First-principles data

Pb2HfSnO6 [P4/mmm, tetragonal] by DFT-PBEsol (remark: doubtful: it includes the strain energy of another functional's geometry) => E_f -2.12 eV/atom
Cu3PBi [P-6m2, hexagonal] by rev-vdW-DF2 (remark: doubtful: it includes the strain energy of another functional's geometry) => E_f 0.28 eV/atom